Computed values

Within r²SCAN, Sc2IrAgAl4 (space group Amm2) (biaxial ε_∥ = -0.5%, (010) plane) is found to have an average volume per atom of 17.4 A^3/atom.

Te$_{2}$Se (space group No. 186) was studied in HSE06+D3, where its lattice constant a equals 4.040 Å, its c equals 12.80 Å, its theoretical density equals 6.135 g cm⁻³, its average nearest-neighbour interatomic distance equals 2.871 Å, its shortest center-to-vertex distance in the Se coordination polyhedron equals 2.818 Å and its distance from selenium to the furthest atom in its first coordination sphere equals 2.818 Å.